According to r²SCAN, BaSrPdZn [R3m, No. 160] (in the unit cell of BaSrPdAl) has a DOS within ~0.2 eV of E_F of 0.663 states/eV per atom, a Drude ħω_p (rms average over x, y and z) of 2.727 eV, an in-plane Drude plasma frequency of 2.743 eV, a c-axis Drude plasma frequency of 2.694 eV, a direction-averaged ρλ of 31.33 10⁻¹⁶ Ω m² and a basal-plane ρλ of 31.39 10⁻¹⁶ Ω m².
At the r²SCAN+D3(BJ) level, Ga4Al3P3Sb4 [R3m, No. 160] shows a ΔE_f of -0.29 eV/atom.
At the GGA-PBEsol level, Co2C [Pnnm, No. 58] (biaxially strained by -2.25% in the (001) plane, cell otherwise fixed) shows a DOS within ~0.2 eV of E_F of 0.844 states/eV per atom, a strain energy E_s of 19.33 meV/atom and a mean in-plane normal stress in the tension-positive convention of -16.78 GPa.
At the SevenNet-0+D3(BJ) (machine-learned potential) level, ScBi3Se2Te4 [Pm, No. 6] shows a ΔE_f of -0.58 eV/atom.
According to mBEEF, AuTaF6 [P4_2/mcm, No. 132] has an electron effective mass m* of 0.77 m0.
At the optB88-vdW level, CdSn4SeTe4 [I4mm, No. 107] shows a DOS within ~0.2 eV of E_F of 0.086 states/eV per atom.
At the GGA-PBEsol level, Co2PtNi [I4/mmm, No. 139] (biaxially strained by -3% in the (100) plane) shows a cell volume per atom of 11.4 A^3/atom.
At the PET-OMat-S (machine-learned potential) level, Y3AsTe2 [P-3m1, No. 164] (biaxially strained by +0.75% in the (0001) plane) (remark: without LO-TO splitting) shows a highest Γ-point phonon frequency of 198 1/cm.
According to LDA, ZrRuNiAl [F-43m] (remark: without LO-TO splitting) has a highest Γ-point phonon frequency of 290 1/cm.
According to v2-sregTM, SrMg2Pt [R3m, No. 160] has a DOS within ~0.2 eV of E_F of 0.562 states/eV per atom and a ⟨v_F⟩ of 5.730 10⁵ m/s.
According to GGA-PBEsol, Al3NPAs [P3m1] (at 4 GPa) has a minimum optical phonon frequency ω_min at the Γ point (imaginary modes negative) of 67.35 1/cm.
According to GGA-PBEsol, Y2AsO2 [I4/mmm, No. 139] has a cell volume per atom of 17.7 A^3/atom.
According to HSE, Mg3RuGa3Ge2 [P-62m, No. 189] has a calculated energy band gap of 0.00 eV.
At the r²SCAN level, Sc2TeS [R-3m, No. 166] shows a ΔE_f of -1.74 eV/atom.
At the r²SCAN level, Zr2Ni2AlSb [I-42d, No. 122] (remark: doubtful) shows an electron effective mass m* of 0.65 m0.
At the PET-MAD-S 1.6 (machine-learned potential) level, AgSn2Te3 [Immm, No. 71] (+3% strain applied along the [010] axis) (remark: without LO-TO splitting) shows a highest Γ-point phonon frequency of 114 1/cm.
At the HSE level, Nb6PdPt [Pm-3, No. 200] (remark: doubtful: it includes the strain energy of another functional's geometry) shows an excess enthalpy over a mechanical mixture of Pm-3n Nb3Pt and Pm-3n Nb3Pd of -2.503 meV/atom.
At the HSE12s level, V3Cr2W7 [Immm, No. 71] (biaxially strained by +3.6% in the (100) plane) shows a calculated energy band gap of 0.00 eV.
According to GGA-PBEsol, Mg3BN3 [P6_3/m, No. 176] (under an applied pressure of 3 GPa) has a calculated lowest direct band-gap energy E_dir of 2.598 eV.
According to r²SCAN, BaAgGa3 [Fmm2, No. 42] has a DOS within ~0.4 eV of E_F of 0.406 states/eV per atom.
At the r²SCAN level, Y3Ru2Ni [P4/mmm] (+2% biaxial strain in the (110) plane, other dimensions held) (remark: without LO-TO splitting) shows a highest Γ-point phonon frequency of 208 1/cm.
According to EAM (force field), CoNi2 [I4/mmm, No. 139] (biaxially strained by +1% in the (001) plane, cell otherwise fixed) has a strain energy E_s of 2.582 meV/atom and a mean in-plane normal stress in the tension-positive convention of 3.491 GPa.
According to r²SCAN, CaRhCoP2 [I-4m2, No. 119] (sheared by +3% between the [110] and [001] axes) has a net spin moment of 0.24 Bohr magnetons per atom.
At the HSE level, CdLaZnIn2 [I4mm, No. 107] shows a minimum optical phonon frequency ω_min at the Γ point (imaginary modes negative) of 60.44 1/cm.